DFT results

We ran DD-RSH-CAM on H_i in monoclinic ordered In0.125Al0.875N in Cm and found that its transition level above valence band (+1/-1) is 3.86 eV and its transition level below conduction band (+1/-1) is 1.42 eV.
We ran r2SCAN on the (011) surface of LiSr2Si3 in Fddd (ending in LiSi over 2 Sr) and found that its surface energy is 0.69 J/m².